compound	space group	system	method	remark	result
monoclinic HfO2	P21/c	La on Hf's site next to a vacancy of O, charge +1, on the O site with 3 Hf at 2.04 to 2.14 Å, atom: O with 4 Hf at 2.10 to 2.42 Å, 2.1 Å from the defect	PBEsol ΔSCF on r2SCAN geometries	such values missed their lab check	O 1s BE shift referenced to the same crystallographic site in the pristine host 0.68 eV; O 1s core-level shift with respect to the site-averaged pristine bulk value 0.91 eV
restructured hydroxylated hexagonal La2O3(0001) carrying OH, following ligand exchange of 10.0 OH nm⁻² for Cl	-	lateral cell area of 1.20 nm²	r2SCAN+rVV10	a rebuilt layer, which a real surface needn't reach	mean q_Bader of added Cl (bound to 3 La, at least one of them > 0.6 Å above the Cl) -0.79 e; average Cl-La bond length for added Cl bonded to 3 La (at least one of them more than 0.6 Å above the Cl) 3.072 Å
W_Al substitution at the (101)[010] STGB in θ-CuAl2	-	4.34 at/nm² of solute	r²SCAN	a lower structure of the clean boundary exists	minimum W-Al distance 2.60 Å; minimum W-Cu distance 2.83 Å; increase in normal expansion over the pure, solute-free grain boundary -0.08 Å
ZnInGaO4	R3m	Ti on Zn's site, ordered model, charge +2	HSE	its small supercell probably lowers the symmetry	Ti self-force constant along the softest principal axis 25.9 eV/Å²; intermediate principal on-site spring constant k_mid of titanium 33.3 eV/Å²; Ti self-force constant along the stiffest principal axis 33.4 eV/Å²
W(110) surface covered by half a monolayer of oxygen on triply coordinated sites in a (2×1) pattern	-	(cyclopentadienyl)tris(dimethylamido)hafnium adsorbed, A = 1.13 nm², P = 10 Pa	transition-state theory on rev-vdW-DF2//r2SCAN+rVV10	not checked against measurements; crowded by its periodic images	base-10 logarithm of the equilibrium fractional coverage of the intact adsorbate at 250 °C, without reactions -7.3
RuAl	Pm-3m	freestanding (110) thin film (t = 0.63 nm), slab of 3 atomic layers, ordered H adlayer (7.9 atoms/nm²) on the top surface, 300 K, transport along [1-10]	r²SCAN	not checked against measurements; magnetic here, unlike the bulk, perhaps spuriously; functionals differ widely on its moments	conductance per unit width in the ballistic limit 5.63 G₀/nm; specific ballistic conductance Gb/A 0.689 ×10¹⁵ S/m²; conductance per unit cross section relative to bulk in the ballistic limit 0.506; conductivity relative to bulk at the same constant relaxation time 0.442; percentage of ballistic conductance carried by majority-spin electrons 51 %; ballistic conductance relative to the clean film along the same crystal direction 0.803
pristine Cu(111)	-	reaction [C6H6N]* + Hf(MeCp)2Me(OMe) → Me* + [C6H6N]Hf(MeCp)2(OMe) (Hf(MeCp)2Me(OMe) = methoxo(methyl)bis(methylcyclopentadienyl)hafnium) at a full inhibitor layer of aniline (bound by aniline → C6H6N* + ½ H2; 5.4 per nm²), less one molecule per cell,, lateral cell area: 1.48 nm²	optB88-vdW//r2SCAN+rVV10	not checked against measurements; a higher saddle may lie on the way; a surface atom is drawn up, over an unknown barrier; an inhibitor lifts off the surface, over an unknown barrier; from a constrained structure, not a true saddle	apparent activation energy relative to the separated reactants 0.68 eV; ΔE‡ (from the adsorbed state) 1.52 eV
gaseous CH3CF=CH2	-	name: 2-fluoropropene	r2SCAN-D4//ωB97X-D3(BJ)	-	first adiabatic ionization energy 9.23 eV
adlayer of Cp on Al-terminated γ-TiAl(110)	-	simulation cell of 1.37 nm² in the surface plane	rev-vdW-DF2	the surface itself rearranges	work function at an adsorbate density of 5.1 nm⁻² 4.38 eV; average Bader charge per adsorbate at a coverage of 5.1 nm⁻² -1.10 e
H/diamond(111) (one H on each outermost C)	-	band of the C-H stretch of CH bonded to three C (mixed with the motion of the slab's own bonds; 16 modes per cell), lateral cell size 0.9 nm²	rev-vdW-DF2	-	mean harmonic wavenumber weighted by IR intensity 2862 1/cm
SOCl2 adsorbate on TiN(111) capped with a saturated NH layer in place of the next N layer	-	coverage 1.08 per nm², reacted: split into SOCl (on Ti) and Cl (on Ti), 1 S-Cl bond opened	rev-vdW-DF2	not checked against measurements; an idealized termination; other products may be lower	reaction energy for chemisorption from the gas, with reaction at the surface (negative = exothermic) -1.43 eV
amorphous indium gallium zinc oxide with an atomic ratio of In:Ga:Zn = 5:1:3	-	In atom (bonded to 5 O; 3.86 Å from the defect) at an O vacancy holding one H (charge -1; as H on metal; the missing O was bonded to 1 Ga and 2 Zn; nearest metals Zn at 2.0 Å, Zn at 2.0 Å, Ga at 2.1 Å, In at 2.6 Å and Ga at 3.3 Å)	HSE06 on r2SCAN geometries	such values missed their lab check, which had only other elements; a learned potential made the glass; metals trap two of the electrons, and in HSE06 such forms are almost never as stable as charge +1	¹¹⁵In quadrupole coupling C_Q (eQV_zz/h) -167 MHz
a single W adatom at a B step (with a triangular microfacet) of Rh(111)	-	-	GGA-PBEsol	the adatom is metastable, as it's lower once it enters or rearranges the surface	nearest-neighbor Rh distance at the step foot 2.41 Å; Bader partial charge at the base of the step 0.81 e; magnitude of the Hirshfeld-partitioned spin moment at the step foot 0.00 μB
(H2)_i in amorphous In–Ga–Zn–O (In:Ga:Zn = 1:4:1)	-	EC − EF = 0 eV, reference: H2(g)	DD-PBE0	a learned potential made the glass; not checked against measurements	formation energy SD across sites bordering voids (H2 undissociated, charge state 0) 0.08 eV
aqueous conversion of [Ce(C2O4)(OH)(H2O)4] (distorted capped trigonal prismatic, doublet, ligand bound by 2 carboxyl O) to [Ce(C2O4)(OH)(H2O)5] (dodecahedral, doublet, ligand bound by 2 carboxyl O)	-	balanced by liquid water; ligand, in any protonation state: oxalate	PBE0-D3(BJ)/SMD//B3LYP-D4 with no outer waters	not checked against measurements; a structure keeps a stray imaginary mode	standard-state Gibbs free energy change (25 °C) 9.9 kJ mol⁻¹
1L-GeSe in the SnS-type phase	-	at +4% strain along the zigzag axis with the other axis held, in a form with no polar shift, on the polar form's lattice	r²SCAN	not checked against measurements	relative energy (polar phase set to zero) 704.06 meV per 4-atom cell